Calculated properties

Calculations on a 3 µm silicon layer with oxygen impurities and a doping concentration of 1.2×10^15 cm^-3 with VASP (PBE, full mesh) yield a first trap energy level (ET − EV) of 0.900 eV, a depth of the last level below the conduction band edge of 0.254 eV and a log10 of the dark current density of -19.6 A/cm².